Calculated properties

| Formula | Symmetry | System | Theory | Remark | Substitution energy [eV] |
|---|---|---|---|---|---|
| Zr2Ni2Si3 | P2_1/m | Zr-site Hf (9-fold site), sublattice concentration 1/8 | DFT-LDA | doubtful: it includes the strain energy of another functional's geometry | 0.4 |
| CoPd2Al3 | P4/mmm | Co-site Ru, sublattice concentration 1/4 | SevenNet-l3i5 (machine-learned potential) | - | -0.3 |
| Pt2CuAl | P4/mmm | As substituting for Al, 1 in 8 | DFT (PBEsol) | - | 2.6 |
| TiTaCo3Cu | R3m | Ti-site Sc, sublattice concentration 1/4 | r2SCAN meta-GGA | - | 0.1 |